Ca2ZnO3 in Immm, neutral Ca-on-Zn antisite, 30-atom cell, from the pure elements by DFT-PBEsol => defect formation energy -3.39 eV
BaCaC2O6 in P21/m, (010) face, 10.4 Å thick film by r2SCAN+D3(BJ)-ATM => electron affinity 1.55 eV
LaYInGa intermetallic in F-43m, (110) face, 10.5 Å thick film by DFT-r2SCAN => calculated band gap 0.00 eV
PtIn2 intermetallic in Fm-3m, (311) face, 9.6 Å thick film by HSE12 (remark: doubtful: it includes the strain energy of another functional's geometry) => surface energy 1.25 J/m2
YCoSb2 in P4/nmm, (100) surface, 8.5 Å film by DFT-HSE06 => density of states within about 0.2 eV of the Fermi level 0.289 states/eV per atom, spin polarisation near the Fermi level -16.33 %, largest spin moment on one atom 1.785 μB
CaFeO2Cl in C2/m by MS-B86bl => net moment 1.00 μB/atom
WMoS3Se, antimony on the selenium site (SbSe) in a sheet, 1 of 6 replaced by TM (remark: doubtful) => work function 5.35 eV
CdZnS2 in Pmc21, (110) surface, 10.2 Å film by DFT-PBEsol => ionization energy 5.92 eV
magnesium manganese fluoride (MgMn2F6) in R-3, (0001) face, 5.1 Å thick film by r2SCAN+rVV10 => surface energy 0.15 J/m2
SnSi3C in Imm2, (010) face, 3.8 Å thick film by r2SCAN+SOC => surface energy 1.12 J/m2
barium rhodium palladium antimonide (Ba2Rh3PdSb4) in P-4m2, neutral antimony-on-rhodium antisite (SbRh) (5-fold site), relative to the pure elements, supercell of 30 atoms by rMS-RPBEl (remark: doubtful: it includes the strain energy of another functional's geometry) => defect formation energy 0.93 eV
LiTlSSe in I212121 by DFT-HSE06 => calculated widest gap near the Fermi level 1.926 eV, calculated gap between filled and empty levels 1.926 eV
SeO2 in Pmc21, gold on the selenium site (AuSe) (site 2 of 2), 1 of 8 replaced by TASK => net spin moment of the cell 1.001 μB, largest spin moment on one atom 0.348 μB
TaNiGa in I4mm, (100) surface, 11.4 Å film by DFT-PBEsol => surface energy 2.63 J/m2
GeSi3C in R-3m, (11-20) face, 5.4 Å thick film by HISS => density of states within about 0.2 eV of the Fermi level 0.168 states/eV per atom
LuRhSn intermetallic in P-62m, (10-10) face, 19.5 Å thick film by DFT-HSE06 => work function 3.89 eV
AlB2-type NbB2 in P6/mmm by DFT-PBEsol => volume 9.1 Å³/atom
cesium copper zinc selenide (CsCuZnSe2) in Cmme, sulfur on the selenium site (SSe), 25% S doping by DFT-HSE06 => calculated widest gap near the Fermi level 3.126 eV, calculated gap between filled and empty levels 3.126 eV
fergusonite LaNbO4 in C2/c, Ca substituting for La, 1 in 4 by DFT-PBEsol => substitution energy 3.95 eV
WMo2Se2Te4 in P-6m2, neutral vacant molybdenum site (VMo), calculated in a cell of 36 atoms by r2SCAN+rVV10 => mean outward shift of the defect site's first shell of neighbours -0.078 Å, largest shift of a host atom 0.252 Å
Nb2Si25C27 in R3m, far pair by DFT-PBEsol (remark: doubtful: the moment doesn't fit the electron count, so bands are partly filled on this k-mesh) => net spin moment of the cell 0.518 μB, largest spin moment on one atom 0.110 μB
BaPd4Bi2 intermetallic in P42/mnm, neutral palladium-on-barium antisite (PdBa), calculated in a cell of 28 atoms by DFT-r2SCAN => mean outward shift of the defect site's first shell of neighbours -0.046 Å, largest shift of a host atom 0.709 Å
Cs4Sn2Br3ClI4 in C2/m by DFT-PBEsol => mean electron mass 0.18 m_e
BiNO4 in Aem2, 2D form, 2L by HSE06+D3 => mean distance to the nearest neighbour 1.565 Å, height between the outermost atoms 19.07 Å, mean spacing of the layers 10.05 Å